{"formula": "Nb3P4", "sg": "C2, monoclinic", "xc": "r²SCAN+rVV10", "E_form [eV per atom]": -0.62}
{"formula": "Li2AgSiO4", "sg": "C2/c", "xc": "hybrid DFT (HSE06)", "highest magnetic moment on any atom [μ_B]": 0.48, "μ0M [T]": 0.00, "energy of the lowest non-ferromagnetic order relative to the ferromagnetic state [meV per magnetic atom]": -30}
{"formula": "ZrV2O5", "sg": "P2_1/c, monoclinic", "xc": "r²SCAN+U", "E_form [eV per atom]": -2.99}
{"formula": "Cu3O4", "sg": "P21/c", "case": "double counting: following, bands: r2scan, kelvin: 600", "xc": "r²SCAN+DMFT at 600 K", "percentage of magnetic-ion-derived states at the poorer edge of the DMFT gap Eg, reported as 0 if Eg is zero or set by a wide band [%]": 0.00}
{"formula": "NiTi2V2N3", "sg": "Cmcm, orthorhombic", "xc": "PET-OMat, harmonic, on a structure that the potential relaxed and DFT didn't", "wavenumber of the lowest-lying q = 0 optical phonon computed with an ML potential (negative for an unstable mode) [cm-1]": 89, "ω_max(Γ) (MLIP, no LO-TO splitting) [cm-1]": 609, "MLIP-predicted frequency of the softest cell-doubling mode (negative for an unstable mode) [cm-1]": 21, "imaginary soft-mode frequency from an ML potential (most negative value, 0 if none) [cm-1]": 0, "maximum phonon frequency (machine-learning potential) [cm-1]": 647, "average phonon frequency from a machine-learning interatomic potential [cm-1]": 350}
{"formula": "Ag2ZnSnS3", "sg": "P4/nmm, tetragonal", "xc": "r²SCAN+rVV10", "net magnetic moment μ [μ_B/atom]": 0.00}
{"formula": "MgAl2Se4", "sg": "Pm", "xc": "r²SCAN+rVV10", "E_form [eV per atom]": -1.09}
{"formula": "MnGa2Al", "sg": "C2/m, monoclinic", "case": "no spin", "xc": "DFT (r2SCAN)", "E_form [eV per atom]": 0.04}
{"formula": "t-zirconia", "xc": "DFT (r2SCAN)", "density ρ [g cm⁻³]": 6.04, "crystal binding energy relative to isolated atoms [eV per atom]": 7.51, "expt.": "density 6.1 g/cm³ (tetragonal, theoretical density); ZrO2 (P21/c): cohesive energy 7.59 eV per atom (atomization enthalpy at 298 K, from measured heats, thermochemical cycle)"}
{"formula": "LiTa3Ir3AlSn2", "sg": "Imm2, orthorhombic", "xc": "DFT (r2SCAN)", "density ρ [g cm⁻³]": 13.11, "E_compound − E_competing phases [meV per atom]": 5, "crystal binding energy relative to isolated atoms [eV per atom]": 6.33}
{"formula": "CaMn2As2", "sg": "P-3m1, trigonal", "xc": "hybrid DFT (HSE06)", "calculated band gap [eV]": 0.99}
{"formula": "LaAl3Te6", "sg": "Cc, monoclinic", "xc": "r²SCAN+rVV10", "calculated minimum vertical gap between the valence and conduction bands [eV]": 2.12}
{"formula": "rubidium ferrite(110) surface", "sg": "Pna2_1, orthorhombic", "xc": "r²SCAN+U", "ionization potential (IP) [eV]": 3.42}
{"formula": "Ag4Fe2InAlO8", "sg": "C2/m", "xc": "DFT (r2SCAN)", "E_form [eV per atom]": -1.38}
{"formula": "RuNbO5", "sg": "P-1", "xc": "HSE06+D3", "highest magnetic moment on any atom [μ_B]": 1.35, "μ0M [T]": 0.00, "energy of the lowest non-ferromagnetic order relative to the ferromagnetic state [meV per magnetic atom]": -66}
{"formula": "MnCoNi2Al2", "sg": "P4/mmm, tetragonal", "xc": "DFT (r2SCAN)", "bulk modulus B0 [GPa]": 169}
{"formula": "InSnGeN3", "sg": "P6_3, hexagonal", "case": "no spin", "xc": "r²SCAN+rVV10", "mean atomic volume [A^3/atom]": 17.1}
{"formula": "Cu3SiTe", "sg": "P2_1, monoclinic", "xc": "r²SCAN+rVV10", "mean atomic volume [A^3/atom]": 17.3}
{"formula": "CoMnO2", "sg": "Pna2_1, orthorhombic", "xc": "r²SCAN+U", "density ρ [g cm⁻³]": 4.80, "E_compound − E_competing phases [meV per atom]": 17}
{"formula": "CaFe4As12", "sg": "Im-3", "case": "no spin", "xc": "DFT (r2SCAN)", "mean atomic volume [A^3/atom]": 16.7}
{"formula": "Ni3IrO6", "sg": "R3, rhombohedral", "xc": "r²SCAN+U", "highest magnetic moment on any atom [μ_B]": 1.59, "μ0M [T]": 0.35}
{"formula": "BiCuNi2O6", "sg": "C2/m", "xc": "r²SCAN+U+rVV10", "density ρ [g cm⁻³]": 7.15, "E_compound − E_competing phases [meV per atom]": 156}
{"formula": "BaLaCoRuO6", "sg": "P-1", "xc": "r²SCAN+U", "mean atomic volume [A^3/atom]": 13.1}
{"formula": "Rh3F4", "sg": "P3, trigonal", "xc": "DFT (r2SCAN)", "E_form [eV per atom]": -1.31}